With r2SCAN, we obtain for Li substituting for Nb (LiNb) in NbRu2Al (Fm-3m, cubic) (site fraction 1/8) a lattice constant a of 6.129 Å, a mean distance from the doped site to its 8 nearest neighbours of 2.661 Å and a change in volume per atom of -1.222 %.
Calculations on a 2D form of ScInSnF6 (P3, trigonal) (thickness 1 layer) with LDA yield a theoretical band gap of 4.06 eV.
Calculations on LaPu2B6C3 (R-3m, rhombohedral) with LDA (remark: not the ground state) yield a theoretical band gap of 0.00 eV.
Calculations on the (110) surface plane of ZrTa5Nb4 (P4/mmm, tetragonal) (9.3-Å-thick slab) with PBEsol yield a work function of 4.64 eV.
Calculations on Bi substituting for Se (BiSe) (site 7 of 7) in TaSn3SSe7 (Pm, monoclinic) (7.14% Bi doping) with rVV10 yield a density of states within about 0.4 eV of the Fermi level of 0.278 states/eV per atom.
With LDA, we obtain for the (10-10) surface of AgAl5 (P-3m1) (7.4 Å film) (remark: doubtful: it includes the strain energy of another functional's geometry) a surface energy of 1.02 J/m².
Calculations on Li substituting for Zn (LiZn) in Mg6ZnAl (C2/m, monoclinic) (site fraction 1/4) with r2SCAN yield a lattice constant a of 6.168 Å, a lattice constant b of 6.156 Å, a lattice constant c of 9.140 Å, a mean distance from the doped site to its 12 nearest neighbours of 3.000 Å and a change in volume per atom of 0.900 %.
With WC, we obtain for the (100) surface of Rh2AsBi (P21/c) (7.6 Å film) a work function of 4.37 eV.
Calculations on CsRbCdNiF6 (F-43m) with LDA+U (remark: not the ground state) yield a volume of 14.5 Å³ per atom.
With rev-vdW-DF2, we obtain for Te substituting for Se (site 1 of 4) in 4H-NbSe2 (P-6m2) (4.17% Te) a density of states within about 0.4 eV of the Fermi level of 0.751 states/eV per atom.
With r2SCAN, we obtain for a neutral Al-on-Zn antisite (AlZn) in BaZnGa2Al (I-4m2, tetragonal) (25-atom simulation cell, with respect to the elemental phases) a defect formation energy of -0.17 eV.
With MS1, we obtain for SrLaPt2P2 (P-3m1, trigonal) a density of states within about 0.4 eV of the Fermi level of 0.301 states/eV per atom.
With BEEF-vdW, we obtain for Y3BiC6N12 (R3, rhombohedral) (remark: doubtful: it includes the strain energy of another functional's geometry) an energy of mixing from Y2C3N6 and Bi2C3N6 in the R-3c structure of -1.884 meV/atom.
Calculations on the (010) surface plane of Bi3PS3 (P21/m, monoclinic) (10.2-Å-thick slab) with PBEsol yield a mean distance to the nearest neighbour of 2.636 Å, a distance between the film's outermost nuclei of 8.092 Å and a shortest distance between two atoms of 2.483 Å.
Calculations on a neutral Ti vacancy (4-fold site) in Ti4N3 (Cmmm) (28-atom cell) with HSEsol yield a density of states within about 0.4 eV of the Fermi level of 0.293 states/eV per atom.
With r²SCAN+SOC, we obtain for BaAuAgGe2 (I-4m2, tetragonal) a density of states within about 0.4 eV of the Fermi level of 0.355 states/eV per atom.
With r2SCAN, we obtain for a neutral Nb-on-Sn antisite (NbSn) in K2NbSnO6 (Fm-3m, cubic) (40-atom simulation cell, with respect to the elemental phases) a defect formation energy of -6.39 eV.
Calculations on Ag substituting for Zn (site 2 of 2) in CdHgZn2Te4 (R3m) (1 in 8) with BLYP (remark: doubtful: it includes the strain energy of another functional's geometry) yield a substitution energy of 1.02 eV.
With SevenNet-0 (machine-learned potential), we obtain for the (11-20) surface of Sc3O (P6322) (8.4 Å film) a surface energy of 0.84 J/m².
With PBEsol, we obtain for the (100) surface plane of Ti2Nb5Mo (I4/mmm, tetragonal) (6.8-Å-thick slab) a surface energy of 2.25 J/m².
With r2SCAN, we obtain for BaRh4SO7 (Cm) (close pair) (remark: doubtful: the cells may differ in a second way, such as a distortion that only some of them made, so their differences needn't come from the stated change) an interaction energy of the pair (negative for attraction) of 0.012 eV.
With optB86b-vdW, we obtain for TaNb6C2N5 (P-6m2) a density of states within about 0.4 eV of the Fermi level of 0.389 states/eV per atom.
With HSE06, we obtain for the (110) surface plane of Ba2Ta2O7 (C2/m, monoclinic) (12.4-Å-thick slab) a surface energy of 0.42 J/m².
Calculations on a neutral missing W atom (Va_W) (site 1 of 3) in VW3CN3 (P3m1, trigonal) (32-atom simulation cell, with respect to the elemental phases) with r²SCAN+SOC yield a defect formation energy of 2.06 eV.